| crystal | symmetry | functional | result |
|---|---|---|---|
| monoclinic Cr2Cl5 | C2/c | HSE03 | calculated bandgap 1.46 eV |
| NbTi3Si4 | Pmmm | DFT-LDA | cell length a 3.524 Å; cell parameter along the b axis 4.262 Å; c 7.540 Å; density 5.115 g cm⁻³; mean nearest-neighbor separation 2.571 Å |